N12 run on MnIr3Al2 (P-3m1), spins up-down-up-down finished: total magnetic moment per atom = 0.00 μ_B/atom
OFR2 run on Co3Ni (R-3m), +3% biaxial strain in the (0001) plane, other dimensions held finished: total magnetic moment per atom = 1.45 μ_B/atom
DFT (PBEsol) run on Co2IrSi2 (P3m1, no. 156) finished: total magnetic moment per atom = 0.18 μ_B/atom
DFT (r2SCAN) run on Cu2Fe (P21/m, no. 11), +4.5% shear strain between [100] and [010] (remark: not the ground state) finished: total magnetic moment per atom = 0.00 μ_B/atom
DFT (PBEsol) run on V9Cr4 (R-3m), on the lattice of V9W4 finished: total magnetic moment per atom = 0.06 μ_B/atom
rMS-RPBEl run on MnNa2S2 (Ibam, no. 72), on the lattice of Na2CoS2 finished: total magnetic moment per atom = 1.00 μ_B/atom
DFT (PBEsol) run on face-centered cubic Ni, +0.5% biaxial strain in the (110) plane finished: total magnetic moment per atom = 0.60 μ_B/atom [observed: unstrained Ni (Fm-3m): saturation moment per atom = 0.616 μB (near 0 K)]
DFT (PBEsol) run on Co4IrZr (F-43m, no. 216) finished: total magnetic moment per atom = 1.00 μ_B/atom